DFT results

r2SCAN predicts that an O atom (bonded to 4 In; 3.49 Å from the defect) at interstitial H (charge -1; as a hydroxyl; nearest metals In at 2.3 Å, In at 2.6 Å, In at 2.7 Å, In at 2.8 Å and In at 3.0 Å) in amorphous In2O3 (remark: such values missed their lab check; a learned potential made the glass; it may ionize in a larger cell; metals trap two of the electrons, and in HSE06 such forms are almost never as stable as charge +1; includes a lasting rearrangement of the glass) has a ¹⁷O quadrupolar coupling constant C_Q of 1.79 MHz and a η_Q of 0.49.

HSE06-D3(BJ)//r2SCAN+rVV10 with a ωB97M-V cluster correction gives the etch step (*Si)2(*SiF)SiF + HF(g) → (*Si)2SiF2 + *SiHF (HF breaking the Si-Si dimer bond; biaxially strained by -2%) on Si(100)-(2×1), with one F on each dimer atom (1.14 nm² cell) (remark: not checked against measurements) an E_ads of the reactant (negative if bound) of -0.33 eV and a product energy minus the sum of the isolated reactant energies of -1.54 eV.

r2SCAN gives wurtzite GaN doped with 33.3% In on the cation sites ((0001) film, biaxial strain ε = 0%, one Ga32In16N48 quasirandom cell, no domain walls) (remark: not checked against measurements) a piezoelectric stress constant e33 of 0.91 C/m², a piezoelectric stress constant e31 of -0.48 C/m², a piezoelectric stress constant e15 of -0.34 C/m² and an e31,f of -0.75 C/m².

r2SCAN gives decohesion between adjacent (0001) planes in Pd2Al3 [P-3m1] (D513 structure, cut between atomic planes 1.50 Å apart, with Al outermost on both sides) a tensile stress across the cleavage plane when rigidly opened by 0.15 Å of 11.2 GPa, a tensile stress across the cleavage plane when rigidly opened by 0.3 Å of 17.6 GPa, a tensile stress across the cleavage plane when rigidly opened by 0.45 Å of 20.6 GPa, a tensile stress across the cleavage plane when rigidly opened by 0.6 Å of 21.4 GPa, a tensile stress across the cleavage plane when rigidly opened by 0.8 Å of 20.4 GPa and a tensile stress across the cleavage plane when rigidly opened by 1.05 Å of 17.7 GPa.

PBE0-D3(BJ) predicts that gaseous GaCl3(AsH3) has a dipole moment of the molecule, μ of 5.40 D, a highest occupied molecular orbital (HOMO) energy of -8.75 eV, a calculated H-L gap of 7.22 eV, a zero-point energy (ZPE) of 74.0 kJ/mol, a S°(298 K) of 412 J/(mol K) and a harmonic wavenumber of the most intense infrared absorption of 429 1/cm.

HSE06 predicts that a Cl(i) center in rhombohedral BTO (remark: the guest may have taken a host atom's site; this charge state isn't settled) has a nearest-neighbour Cl–Ti distance, charge state +1 of 2.38 angstrom and a nearest-neighbour Cl–Ti distance, charge state -1 of 2.38 angstrom.

HSE06 predicts that a nearest-neighbor F(i)–F(i) pair in alpha-quartz silicon dioxide [P3_221] (charge -1, spin 1/2, about C1 symmetry, nucleus: F with 1 Si at 1.70 Å, part of the defect, 2.46 Å from the atom with the most spin) (remark: this charge is never the stable one; HSE06, which gave the structure, may spread the hole too far; in a test radical the isotropic part was over 25% off the all-electron value) has an isotropic part of the fluorine-19 hyperfine coupling of -21.3 MHz and a ¹⁹F dipolar hyperfine coupling T (A∥ = A_iso + 2T) of 6.02 MHz.

r2SCAN + T-matrix and Boltzmann transport gives C on O's site in MgO [Fm-3m] (neutral, 2 unpaired electrons, 1e20 defects/cm³) (remark: this method missed its lab check; leaves out scattering by the defect's spin or reorientation; the change in the bonds probably reaches beyond the atoms calculated) a κ_L (300 K, defect mass perturbation only) of 53.5 W m-1 K-1 and a κ_lat at room temperature with the defect modeled as a pure force-constant perturbation of 44.9 W m-1 K-1.

HSE06 on r2SCAN geometries gives a Zn atom (bonded to 4 O at 1.91 to 2.26 Å) in amorphous In-Ga-Zn oxide (In:Ga:Zn = 1:2:1) (defect-free, quenched sample 1) (remark: such values missed their lab check; a learned potential made the glass) a ⁶⁷Zn quadrupole coupling C_Q (eQV_zz/h) of 34.8 MHz.

ωB97M(2)//PBE0-D3(BJ) predicts that the gas-phase reaction As(OEt)3 + H2O → As(OH)(OEt)2 + EtOH (remark: not checked against measurements) has a 298 K reaction enthalpy of 3.5 kJ/mol.

r2SCAN+rVV10//rev-vdW-DF2 predicts that loss of the cyclo-CCHCHCHCHCH ligand from Mo(cyclo-CCHCHCHCHCH)(C6H6)* to the Mo(111) surface, leaving Mo(C6H6)* (remark: the same calculation in rev-vdW-DF2 missed its lab check) has an energy barrier for the surface reaction from the adsorbed initial state of 0.11 eV.

r2SCAN predicts that β-Ga2O3 (C2/m) with Sn on 1.67% of the Ga sites (6.3×10²⁰ cm⁻³) (periodic array of neutral dopants, site beside 6 O, at the undoped r2SCAN lattice, site symmetry m, no spin-orbit coupling) (remark: not checked against measurements) has an rms electron–defect scattering matrix element of the dopant multiplied by supercell volume Ω, for q = 0.56 Å⁻¹ at 0.92 eV from the conduction band edge of 100 eV Å³.

HSE06 gives an O vacancy near the interface of Si4O5N2 on Si(001) (4.7 Å into the amorphous Si4O5N2 from interface 1, total charge 0, reaction: among the atoms of Si-Si + a free H atom, a step that forms Si-H) (remark: one path at one site in one model; the start was held apart, and is no minimum; not checked against measurements) a reaction energy ΔE_r (E_FS − E_IS) of -3.13 eV.

PBEsol (partly with r2SCAN force constants) + T-matrix and Boltzmann transport gives Cr on Si's site in β-Si3N4 [P63/m] (neutral, 2 unpaired electrons, 1e20 defects/cm³, averaged over directions) (remark: the same calculation in r2SCAN missed its lab check; leaves out scattering by the defect's spin or reorientation; this method makes the pure crystal's conductivity far too high) a phonon thermal conductivity at room temperature with mean free paths limited to 20 nm by boundary scattering of 17.4 W m-1 K-1, a phonon thermal conductivity at room temperature with mean free paths limited to 100 nm by boundary scattering of 33.6 W m-1 K-1 and a phonon thermal conductivity at room temperature with mean free paths limited to 1000 nm by boundary scattering of 58.6 W m-1 K-1.

r2SCAN-D4//ωB97X-D3(BJ) gives the gas-phase dissociative electron attachment e⁻ + SeHMe → SeH + CH3⁻ (remark: not checked against measurements) a thermodynamic threshold (T = 0 K) of 2.61 eV.

LDA on r2SCAN geometries predicts that the anti-phase boundary on the (110) plane in CdTe (cadmium telluride) [F-43m] (after in-plane rigid-body translation from the ideal structure, 3% compressive strain normal to the plane, including work against the constant stress) (remark: not checked against measurements) has a planar fault energy of 939 mJ/m².

harmonic transition-state theory on r2SCAN+rVV10//rev-vdW-DF2 predicts that the reaction Al(Me-amd)(CH3)* → Al(CH3)* + Me-amd* on Al/Ir-terminated IrAl(110) (Me-amd: N,N'-dimethylacetamidinate) (remark: the same calculation in rev-vdW-DF2 missed its lab check on barriers; the saddle has no imaginary mode on a rigid slab) has a log10 of the forward rate constant in s⁻¹ at 200 °C of 10.1, a log10 of the forward rate constant in s⁻¹ at 300 °C of 10.2, a log10 of the forward rate constant in s⁻¹ at 400 °C of 10.4 and a base-10 logarithm of the per-site reverse rate constant in s⁻¹ at 300 °C and unit coverages of 8.8.

B3LYP-D4/C-PCM gives the first transition state in the aqueous cleavage of the Al-O bond of Al(OH)2(H2O)-OSi(OH)3 (a cluster model of a silicate of Al) by HCl (3 further explicit waters, etchant at 1 mol/L, its parts already together, a path on which the metal first binds the new group; at this point: Al-Cl forms) an Al–O distance to the leaving group of 1.731 angstrom, a magnitude of the imaginary vibrational frequency of 78 1/cm, a length of the forming Al–Cl bond of 2.929 angstrom and an angle between the forming bond and the leaving-group bond of 86 degrees.

ωB97M-V//ωB97X-D3(BJ) gives the gas-phase dissociation HfCp(OMe)⁻ → HfCp + OCH3⁻ (remark: not checked against measurements) an E_diss at 0 K of 4.00 eV.

RPBE//rev-vdW-DF2 predicts that the reaction CHC(CH)NCH* → CHCCH* + HCN* on Si-terminated CoSi2(111) (remark: not checked against measurements) has a reaction energy for separately adsorbed reactants and products of 0.16 eV.

TASK on r2SCAN geometries predicts that Hf-doped β-Ga2O3 (C2/m, 1.67% of Ga sites substituted, 6.3×10²⁰ cm⁻³) (periodic supercell, dopant charge state q = 0, site next to 6 O, undoped r2SCAN cell parameters, SOC not included) (remark: the same calculation in HSE06 missed its lab check) has a calculated doped-minus-undoped band gap difference using the host-like band edges of 0.028 eV.

optB88-vdW//rev-vdW-DF2 gives the elementary step C6H6* + O* → cyclo-CCHCHCHCHCH* + OH* over Ru(0001) (remark: not checked against measurements) a reaction energy for separately adsorbed reactants and products of 1.05 eV.

r2SCAN+rVV10 gives monoclinic ZrO2 (P21/c) in which yttrium takes 12.5% of the metal sites by successively filling neighboring metal planes normal to the polar phase's c axis and is compensated by vacancies at 3.12% of the oxygen positions (supercell of Zr28Y4O62, σ_ij = 0 for all components) a mean atomic charge of Y from Bader analysis of 2.23 e, a mean atomic charge of Zr from Bader analysis of 2.67 e and a mean atomic charge of O from Bader analysis of -1.35 e.

r2SCAN+rVV10 predicts that single hafnium adatom on suspended monolayer PtSe2 (1T polytype) without defects (remark: this method missed its lab check; may not be converged) has an E_TS (through-sheet penetration, free atom = 0) of -6.37 eV and an energy at the through-sheet saddle point with respect to bulk hafnium of 0.32 eV.